formula & case & functional & remark & result \\
\hline
Ga segregated at the Σ3 (112)[1-10] symmetric tilt grain boundary in fcc Cu & one solute atom per 0.63 nm² & r²SCAN & not checked against measurements & ΔE_seg,FS from substitutional bulk Cu, minimum-energy site on either fracture surface, negative if bound -0.48 eV \\
selenium at the coincidence-lattice interface of copper (111) with the nitrogen-terminated (111) face of TiN & one solute atom per 0.66 nm², matched at 4:3 surface cells, rotated by 30°, TiN strained by -2.4% and -2.4% & r²SCAN & not checked against measurements; an idealized interface, with no sites tried inside the TiN & ΔE_seg^s, bulk Cu substitutional site → Cu fracture surface (negative if segregation is favored) -2.35 eV \\
Ni at the Cu(111)/bilayer graphene coincidence interface & one solute atom per 0.66 nm², matched at 12:13 surface cells, rotated by 16.1°, graphene strained by -1.5% and -1.5% & r2SCAN+rVV10 & not checked against measurements; an idealized interface, with no sites tried inside the graphene & free-surface segregation energy from a substitutional site in bulk Cu (negative if bound) (solute on the graphene fracture surface) 3.74 eV \\
La segregated to the coincidence interface between Cu(111) and Ru(0001) & one solute atom per 0.72 nm², matched at 13:12 surface cells, rotated by 16.1°, Ru strained by -2.7% and -2.7% & r²SCAN & not checked against measurements; an idealized interface, with no sites tried inside the Ru; the conductor would break within itself first & ΔE_seg^s, bulk Cu substitutional site → Cu fracture surface (negative if segregation is favored) -3.26 eV \\